Calculated properties

Task: estimate the DFT-HSE06 result for fluorine incorporated in place of oxygen in an amorphous In-Ga-O network (In-to-Ga ratio of 2 to 1) (on a host O site, original nearest neighbours Ga (1.87 Å), Ga (1.89 Å), In (2.41 Å) and In (2.47 Å)) (remark: a learned potential made the glass; not checked against measurements; one site in one model; includes a lasting rearrangement of the glass).
Answer: Fermi level, counted upwards from the conduction band minimum, at which the ion takes two electrons and parts into a neutral O vacancy and a distant ion (charge +1) 0.97 eV

Task: estimate the HSE06 (relaxed in HSE06) result for fluorine incorporated in place of oxygen in an amorphous Ga-Zn-O network (Ga-to-Zn ratio of 2 to 1) (at an O site with original bond lengths of 1.80 and 1.84 Å (Ga–O) and 2.13 Å (Zn–O)) (remark: a learned potential made the glass; not checked against measurements; one site in one model).
Answer: Fermi level, counted upwards from the conduction band minimum, at which the ion takes two electrons and parts into a neutral O vacancy and a distant ion (charge +1) -0.11 eV

Q: What does DFT-r2SCAN give for F on O's site in amorphous In-Ga-Zn oxide (In:Ga:Zn = 2:1:2) (at an O site originally bonded to Ga at 1.82 Å, In at 2.17 Å, In at 2.27 Å, In at 2.31 Å) (remark: a learned potential made the glass; not checked against measurements; one site in one model)?
A: The Fermi level, counted upwards from the conduction band minimum, at which the ion takes two electrons and parts into a neutral O vacancy and a distant ion (charge +1) is 0.98 eV.

Task: estimate the HSE06 (relaxed in HSE06) result for the Cl_O defect in a-In-Ga-Zn-O with a cation ratio of In:Ga:Zn = 10:1:1 (on a threefold-coordinated O site with In neighbors at 2.01, 2.12 and 2.14 Å in the pristine host) (remark: a learned potential made the glass; not checked against measurements; one site in one model; includes a lasting rearrangement of the glass).
Answer: Fermi level, counted upwards from the conduction band minimum, at which the ion takes two electrons and parts into a neutral O vacancy and a distant ion (charge +1) 0.49 eV

Q: What does DD-PBE0 give for the F_O defect in a-In-Ga-Zn-O with a cation ratio of In:Ga:Zn = 5:1:6 (on a host O site, original nearest neighbours Zn (2.02 Å), Zn (2.03 Å), In (2.17 Å) and In (2.19 Å)) (remark: a learned potential made the glass; not checked against measurements; one site in one model)?
A: The Fermi level, counted upwards from the conduction band minimum, at which the ion takes two electrons and parts into a neutral O vacancy and a distant ion (charge +1) is 0.63 eV.

Q: What does DD-PBE0 give for Cl on O's site in amorphous Ga-Zn oxide (Ga:Zn = 1:1) (at an O site originally bonded to Ga at 1.84 Å, Ga at 1.89 Å, Zn at 1.91 Å) (remark: a learned potential made the glass; not checked against measurements; one site in one model; includes a lasting rearrangement of the glass)?
A: The Fermi level, counted upwards from the conduction band minimum, at which the ion takes two electrons and parts into a neutral O vacancy and a distant ion (charge +1) is -0.44 eV.

Q: What does HISS give for fluorine incorporated in place of oxygen in an amorphous In-Ga-O network (In-to-Ga ratio of 3 to 1) (O site originally coordinated by Ga (1.85 Å) and three In (2.17, 2.31 and 2.32 Å)) (remark: a learned potential made the glass; not checked against measurements; one site in one model)?
A: The Fermi level, counted upwards from the conduction band minimum, at which the ion takes two electrons and parts into a neutral O vacancy and a distant ion (charge +1) is 0.63 eV.

Task: estimate the DFT-HSE06 result for the Cl_O defect in a-In-Ga-Zn-O with a cation ratio of In:Ga:Zn = 2:3:1 (O site originally coordinated by Ga (1.83 Å) and two In (2.01 and 2.33 Å)) (remark: a learned potential made the glass; not checked against measurements; one site in one model).
Answer: Fermi level, counted upwards from the conduction band minimum, at which the ion takes two electrons and parts into a neutral O vacancy and a distant ion (charge +1) -0.36 eV